HSE06-D3(BJ)//r2SCAN+rVV10 run on 4H-SiC(0001), with one H on each top Si atom, reaction Si-H* + Si2Cl6 → Si-Si(SiCl3)Cl2* + HCl (ligand exchange on a hydrogen-ended surface; SiCl3 = trichlorosilyl), 0.98 nm² cell (remark: on the hexagonally stacked one of this polytype's two terraces) finished: theoretical HOMO–LUMO gap of the thin slab before reaction (including surface states) = 3.44 eV, vacuum-referenced highest occupied level of the unreacted slab = -6.52 eV, slab LUMO energy relative to vacuum before the reaction step = -3.08 eV, theoretical thin-slab band gap including surface states at the transition state = 3.01 eV, theoretical energy gap of the reacted thin slab including surface states once any gaseous product has left = 3.41 eV, energy of the slab's highest occupied state with respect to vacuum after reaction and desorption of any gaseous byproduct = -7.12 eV
ωB97X-D3(BJ) run on gaseous ReH4⁺, triplet, cation of: rhenium tetrahydride finished: r(Re-H) (center to ligand) = 1.627 Å, H–Re–H angle = 109 °